Simulation summary

At the SevenNet-0 (machine-learned potential) level, neutral antisite In on the Ag sublattice in chalcopyrite AgInS$_{2}$ (supercell size: 32 atoms, reference: pure elements) shows a defect formation energy of -0.2 eV.
According to LAK, the (11-20) surface of Cd2SeTe (space group P3m1) (8.9 Å film) has an electron affinity χ of 3.8 eV.
At the r2SCAN meta-GGA level, trigonal TiTaAlC (space group P$\bar{3}$m1) shows a formation energy from the elements of -0.7 eV atom⁻¹.
According to PW91, rhombohedral Mg$_{2}$SiGeO$_{6}$ (space group R3) (remark: doubtful: it includes the strain energy of another functional's geometry) has a ΔH$_{mix}$ relative to MgGeO$_{3}$ (R$\bar{3}$) and MgSiO$_{3}$ (R$\bar{3}$) of 6.119 meV per atom.
According to r2SCAN+rVV10, the (010) surface of InScAl2O6 (space group P21/c) (7.7 Å film) has an ionisation energy of 6.1 eV.
According to GGA-PBEsol, the (110) surface of Nb2CrFe (space group P4/mmm) (4.3 Å film) has an electronic DOS in a window of about ±0.2 eV centered on the Fermi energy of 1.286 states/eV per atom, a spin polarization near E$_{F}$ of -23.30 % and a highest spin moment of any atom of 1.218 Bohr magnetons.
At the GGA-PBEsol level, neutral antisite In on the La sublattice in trigonal LaIn$_{2}$N$_{3}$ (space group P$\bar{3}$m1) (24-atom supercell) shows an average outward displacement of the defect's nearest neighbors of -0.073 angstrom and a max. displacement of host atoms of 0.081 angstrom.
According to DFT-LDA, monoclinic Nb$_{3}$WS$_{5}$Te$_{3}$ (space group Cm) (remark: doubtful: it includes the strain energy of another functional's geometry) has a formation energy from the elements of -0.9 eV atom⁻¹.
According to DFT-LDA, monoclinic SiGeCO$_{6}$ (space group P2) has an electron effective mass m* of 0.76 m_0.
At the DFT-LDA level, Mn substituting for Ni in orthorhombic NiAl (space group Cmmm) (25% Mn-doped, under +1.6% (110) epitaxial strain) shows an electronic DOS in a window of about ±0.4 eV centered on the Fermi energy of 0.385 states/eV per atom.
According to SCAN, a neutral O vacancy (4-fold site) in YNbO4 (space group P2/c) (24-atom cell, from the pure elements) (remark: doubtful: it includes the strain energy of another functional's geometry) has a defect formation energy of 6.2 eV.
At the LAK level, an isolated sheet of Sb2SSeTe (space group #160) (3-layer slab) (remark: doubtful) shows an electron affinity χ of 4.3 eV.